{"compound": "Ir2TeSeF2", "space_group": "P3m1, trigonal", "system": "P3m1-ordered, unlike-pair fraction 25%", "method": "vdW-DF3-opt2", "remark": "doubtful: it includes the strain energy of another functional's geometry", "energy relative to the P3m1 order with 50% unlike pairs [meV/atom]": 365.8}